Calculated properties

Co substituting for Ni (site 2 of 3) in Ni6Sb (space group P4/mmm) (1 in 24) was studied in PBEsol+SOC, where its density of states within about 0.4 eV of the Fermi energy equals 1.301 states/eV per atom, its net μ_spin per cell equals 9.265 μB, its maximum site-projected spin moment equals 1.824 μB and its highest atom-resolved orbital moment m_L in absolute value equals 0.081 μB.
an orthorhombic CoIn2(100) slab (space group Fddd, No. 70) (7.7 Å slab) was studied in PBEsol, where its density of states within about 0.2 eV of the Fermi energy equals 0.798 states/eV per atom and its maximum site-projected spin moment equals 1.215 μB.
orthorhombic ordered Ba0.375Sr0.625S (space group Amm2, No. 38) was studied in r2SCAN, where its formation energy from the elements equals -2.33 eV per atom.
Within r2SCAN, an Au-on-Pd substitution (AuPd) (site 1 of 4) in triclinic Ti2NbPd8 (space group P-1, No. 2) (1 out of 24) is found to have a unit cell dimension a of 3.965 Å, a unit cell dimension b of 6.394 Å, a lattice constant c of 7.272 Å, a doped-site bond distance d_avg, averaged over the 12 nearest neighbours of 2.840 Å and a lattice volume change on a per-atom basis of 0.456 %.
FeCoNiAl (space group F-43m) was studied in LDA, where its density of states within about 0.4 eV of the Fermi energy equals 1.047 states/eV per atom, its spin polarization around the Fermi energy equals -57.92 % and its maximum site-projected spin moment equals 2.548 μB.
WVO4 (space group Pbcn) was studied in MGGAC (remark: not the ground state), where its calculated E_gap equals 0.00 eV.
Within r2SCAN-L, L12 PdCu3 is found to have a density of states within about 0.4 eV of the Fermi energy of 0.368 states/eV per atom.
rhombohedral Ag2Cu4Al (space group R3m, No. 160) was studied in PBEsol, where its unit cell dimension a equals 2.724 Å and its lattice constant c equals 44.36 Å.